Computed values

## monoclinic P21/c ZrO$_2$ co-doped with Al (6.25%) and Ta (6.25%) on the cation sublattice, on a (001) polar-phase template at 0% epitaxial strain, in its own energetically favored orientation, one Zr$_{28}$Al$_2$Ta$_2$O$_{64}$ quasirandom configuration
r²SCAN+rVV10 results
volume/cation: 34.37 Å³
average in-plane stress (positive = tensile, negative = compressive): 1.2 GPa

## clean Si(100)-p(2×2) surface with asymmetric dimers, surface Si atom (bonded to 3 Si, and to Ta of the adsorbate; 0.2 Å below the adsorbate-free surface's top heavy atom) beside reacted Ta(NMe2)5 (split into C6H18N3Ta (on Si) and 2 × C2H6N (on Si)), areal coverage of 0.85 per square nanometer
r²SCAN ΔSCF on r²SCAN+rVV10 geometries results
remark: its lab check passed, but had no case like this; other products may be lower
binding energy E$_b$ of the silicon 2p3/2 level with respect to the vacuum level of the surface without adsorbates (calibrated to one measured line): 104.27 eV
Si 2p3/2 core-level shift with respect to the substrate line: 0.03 eV
Si 2p3/2 initial-state shift vs. the substrate line: 0.05 eV
Si 2p3/2 XPS shift due to final-state effects, measured from the substrate's own peak: -0.02 eV

## neutral Cr atom interacting with a neutral Ru atom in vacuum, lowest state found, E(AB) − E(A) − E(B)
scalar-relativistic ωB97M-V results
remark: not checked against measurements
interaction potential at an internuclear distance of 0.6 Å: 972.0 eV
interaction potential at an internuclear distance of 0.7 Å: 529.6 eV
interaction potential at an internuclear distance of 0.8 Å: 294.4 eV
interaction potential at an internuclear distance of 0.9 Å: 169.3 eV
interaction potential at an internuclear distance of 1 Å: 99.12 eV
interaction potential at an internuclear distance of 1.1 Å: 57.78 eV

## InGaZnO$_4$ (amorphous), Zn atom (bonded to 4 O; 1.88 Å from the defect) at an O vacancy (charge +2; the missing O was bonded to 2 Ga and 1 Zn; nearest metals Zn at 1.9 Å, Ga at 2.1 Å, Ga at 2.7 Å, In at 3.6 Å and Ga at 3.8 Å)
r2SCAN results
remark: not checked against measurements; a learned potential made the glass; includes a lasting rearrangement of the glass; without the cell's charged background, about 0.2 eV higher per unit of positive charge; with the core hole its sign may differ
ΔE$_B$(Zn 1s, initial state) with respect to the pristine-film Zn average: -0.12 eV
initial-state zinc 1s core-electron binding energy minus that of the same atom without the defect: -0.47 eV

## YNi$_2$Al$_3$ (P6/mmm), at the r2SCAN equilibrium geometry
HSE06 + Boltzmann transport with a constant relaxation time results
remark: the same calculation in r2SCAN missed its lab check on Hall coefficients for a constant mean free path; the mean Hall coefficient's sign depends on the scattering that is assumed
ordinary R$_H$ at 295 K (H ∥ a, low-field limit, negative if electron-like): 3.96 ×10⁻¹⁰ m³/C
ordinary weak-field Hall coefficient at 295 K with the field along the c axis (negative for electron-like carriers): -0.999 ×10⁻¹⁰ m³/C
direction-averaged initial slope dρ_H/dB of the ordinary Hall resistivity at 295 K (negative if electron-like): 2.31 ×10⁻¹⁰ m³/C

## gaseous TaO, name: tantalum monoxide
binary-encounter-Bethe (BEB) theory on Hartree-Fock orbitals with an ωB97M-V threshold results
remark: not checked against measurements; Hartree-Fock's electronic state may differ from DFT's
electron-impact TICS at 10 eV: 0.592 Å²
electron-impact TICS at 12 eV: 1.30 Å²
electron-impact TICS at 15 eV: 2.30 Å²
electron-impact TICS at 20 eV: 3.85 Å²
electron-impact TICS at 30 eV: 5.50 Å²
electron-impact TICS at 50 eV: 6.48 Å²

## O diffusion into the Co/Si-terminated CoSi(100) surface, O areal density 1.3 nm⁻², from the energetically preferred site in the top 2.15 Å to that 2.15–4.3 Å below the surface
BEEF-vdW on rescaled rev-vdW-DF2 geometries results
remark: not checked against measurements; a lower route may have been missed
overall activation barrier E$_a$ (not ZPE-corrected): 1.43 eV

## a-In–Ga–Zn–O with cation ratio In:Ga:Zn = 2:2:1, O atom (bonded to 2 In and 1 Ga; 3.86 Å from the defect) at interstitial H (charge -1; as a hydroxyl; nearest metals In at 2.6 Å, In at 2.6 Å, In at 2.8 Å, Zn at 3.1 Å and In at 3.2 Å)
HSE06 on r²SCAN geometries results
remark: such values missed their lab check; a learned potential made the glass; metals trap two of the electrons, and in HSE06 such forms are almost never as stable as charge +1; includes a lasting rearrangement of the glass; the sign means little, as η is near 1
¹⁷O quadrupolar coupling constant C_Q: 3.75 MHz

## Cu3Au-type Zr$_3$In, at the r2SCAN equilibrium geometry
r²SCAN + Boltzmann transport with a constant mean free path results
remark: this method missed its lab check
ordinary low-field Hall coefficient R$_H$ at 295 K (negative for electrons): 3.67 ×10⁻¹⁰ m³/C

## CH2CH adsorbed on Rh(111)
rev-vdW-DF2 results
shortest C–Rh bond length between adsorbate and surface: 2.00 angstrom
shortest H–Rh bond length between adsorbate and surface: 1.92 angstrom
longest intra-adsorbate C-H bond length: 1.17 angstrom
intra-adsorbate C–C bond length: 1.43 angstrom

## abstraction reaction ZnCl$_2$ + SiH$_3$ → ZnCl + SiH$_3$Cl in the gas phase
PW6B95-D3(BJ)//ωB97X-D3(BJ) results
remark: the same calculation in ωB97M-V missed its lab check on activation energies
activation enthalpy at 298 K relative to the separated reactants on the doublet surface: -3.4 kJ mol⁻¹

## Zr(NMe2)4 adsorbed on bare C54-TiSi2(001), coverage 0.64 per nm², intact
rev-vdW-DF2 results
remark: not checked against measurements; the thin slab distorts; the surface is metastable, as it has a lower form; a bond of the surface opens
adsorption energy, negative when adsorption is favourable: -3.31 eV